1. Ag2CdGeSe4 (Aem2): PBEsol0 calculated bandgap energy 1.40 eV